Calculations on the reaction Ir(cod)(Cp)* → Ir(cyclo[CH2CH2CHCHCH2CHCHCH])(Cp)* + H* on Ir(100) (cod: 1,5-cyclooctadiene) with harmonic transition-state theory on optB88-vdW//rev-vdW-DF2 (remark: the same calculation in rev-vdW-DF2 missed its lab check on barriers; an adsorbate's ring lies on the surface, and has nearly left its metal) yield a log10 kb (s⁻¹ per site, unit coverages) at 300 °C of -19.8.
Calculations on the reaction H2* → 2 H* on Mo(110) precovered with 2.3 (EtCp) per nm² (1.75 nm² cell) with harmonic transition-state theory on optB88-vdW//rev-vdW-DF2 (remark: the same calculation in rev-vdW-DF2 missed its lab check on clean surfaces' barriers; the saddle has no imaginary mode on a rigid slab; the saddle is mainly another motion than the bond's breaking) yield a log10 kb (s⁻¹ per site, unit coverages) at 300 °C of 2.0 and a log10 of the reactive uptake coefficient at 300 °C, excluding site blocking by the layer of -1.6.
With harmonic transition-state theory on rev-vdW-DF2, we obtain for SiI3OCH(CH3)2* → CH3CH(CH3)O* + SiI3* on Si/Ti-terminated Ti5Si3(0001) (remark: this method missed its lab check on barriers; the program warned about an electronic state; it probably has a faster way to split; further bonds break past the saddle) a log10 kb (s⁻¹ per site, unit coverages) at 300 °C of -10.1 and a log10 of the reactive sticking probability at 300 °C of 0.0.
Calculations on the elementary step NiCl2* + Si* → NiCl* + SiCl* on Ni(111) with harmonic transition-state theory on rev-vdW-DF2 (remark: this method missed its lab check on barriers; the saddle is only one stage's, and another may be higher; DFT didn't follow the whole path) yield a log10 kb (s⁻¹ per site, unit coverages) at 300 °C of 12.2.
With harmonic transition-state theory on RPBE//rev-vdW-DF2, we obtain for SiH2Cl2* scission to SiH2Cl* + Cl* on Si-terminated IrSi (011) (axis convention b < a < c) precovered by 5.1 F nm⁻² (lateral cell area: 1.57 nm²) (remark: only an estimate, as no saddle converged) a log10 kb (s⁻¹ per site, unit coverages) at 300 °C of 6.8.
Calculations on the reaction Rh(hfac)(CO)* → Rh(hfac)* + CO* on Rh(100) (hfac: hexafluoroacetylacetonate) with harmonic transition-state theory on optB88-vdW//rev-vdW-DF2 (remark: the same calculation in rev-vdW-DF2 missed its lab check on barriers; a bond is so stretched that an adsorbate may be little more than its pieces) yield a log10 kb (s⁻¹ per site, unit coverages) at 300 °C of 10.9.
Calculations on the reaction Al(N(CH3)2)2(Cp)* → Al(N(CH3)2)(Cp)* + N(CH3)2* on Al/Co-terminated CoAl(110) with harmonic transition-state theory on r2SCAN+rVV10//rev-vdW-DF2 (remark: the same calculation in rev-vdW-DF2 missed its lab check on barriers; an adsorbate's ring lies on the surface, and has nearly left its metal; the slab's lower magnetic state isn't used) yield a log10 kb (s⁻¹ per site, unit coverages) at 300 °C of 5.5.
Calculations on Cl loss from SiHCl3* to give SiHCl2* and Cl* on the Si-terminated (112) facet of tetragonal-phase MoSi2 already carrying 5.6 I adatoms per nm² (lateral cell area: 1.24 nm²) with harmonic transition-state theory on RPBE//rev-vdW-DF2 (remark: the surface itself rearranges; the layer rearranges into a higher form than its reference, and a lower one may exist; the barrier may be too high, as the path starts above the reactants' lowest state; the search may have missed a lower arrangement of the layer) yield a log10 kb (s⁻¹ per site, unit coverages) at 300 °C of 6.3.
With harmonic transition-state theory on r2SCAN+rVV10//rev-vdW-DF2, we obtain for the reaction SiH3CH3* → CH3* + SiH3* on Si-terminated MnP-type RhSi(011) (axes b < a < c) precovered with 4.4 CH2CHCH2 per nm² (lateral cell area: 1.58 nm²) (remark: the same calculation in rev-vdW-DF2 missed its lab check on clean surfaces' barriers; the layer rearranges into a higher form than its reference, and a lower one may exist; the barrier may be too high, as the path starts above the reactants' lowest state) a log10 kb (s⁻¹ per site, unit coverages) at 300 °C of -26.4.
Calculations on the reaction OH* → H* + O* on Ni/Si-terminated NiSi(111) precovered with 13.0 O per nm² (1.16 nm² cell) with harmonic transition-state theory on r2SCAN+rVV10//rev-vdW-DF2 (remark: the same calculation in rev-vdW-DF2 missed its lab check on clean surfaces' barriers; the surface itself rearranges; the layer rearranges into a lower form than its reference; an adsorbed state may be short-lived; the layer has a lower arrangement that the search missed; may include a further rebuilding of the surface; may be too fast, as any rise to the separated fragments isn't counted) yield a log10 kb (s⁻¹ per site, unit coverages) at 300 °C of 3.5.
Calculations on the reaction Ru(cyclo[CH2CHCHCHCHCH])(cymene)* → Ru(cymene)* + cyclo[CH2CHCHCHCHCH]* on Ru(10-11) (cymene: p-cymene) with harmonic transition-state theory on rev-vdW-DF2 (remark: this method missed its lab check on barriers; only an estimate, as no saddle converged) yield a log10 kb (s⁻¹ per site, unit coverages) at 300 °C of 7.6.
Calculations on the reaction Al(CH3)3* → Al(CH3)2* + CH3* on Al/Sc-terminated Al3Sc(111) precovered with 10.3 Sc per nm² (1.16 nm² cell) with harmonic transition-state theory on RPBE//rev-vdW-DF2 (remark: the barrier may be too high, as the path starts above the reactants' lowest state) yield a log10 kb (s⁻¹ per site, unit coverages) at 300 °C of 5.9.
Calculations on the reaction TiBr4* + SiI3* → TiBr3* + SiBrI3* on Si-terminated C49-TiSi2(021) (axes a < c < b) with harmonic transition-state theory on RPBE//rev-vdW-DF2 (remark: the surface itself rearranges; close to its periodic image, so may depend on the cell's size; only an estimate, as no saddle converged; further bonds break past the saddle) yield a log10 kb (s⁻¹ per site, unit coverages) at 300 °C of 0.4.
With harmonic transition-state theory on rev-vdW-DF2, we obtain for Cl loss from SiH3Cl* to give SiH3* and Cl* on the Si-terminated (112) facet of tetragonal-phase WSi2 already carrying 18.5 W adatoms per nm² (lateral cell area: 1.24 nm²) (remark: this method missed its lab check on clean surfaces' barriers; an adsorbed state may be short-lived; the layer is metastable; no saddle, as the path falls straight to the products; may be too fast, as any rise to the separated fragments isn't counted; a reactant or product has no intact minimum) a log10 kb (s⁻¹ per site, unit coverages) at 300 °C of -1.3.